DFT results

Compound, Space group, Case, Functional, N(E_F) [states/(eV atom)]
Rh, #225, "random distribution of Nb on the Rh sublattice, N_defects/N_sites = 12.0/100", LDA on PBEsol geometries, 1.1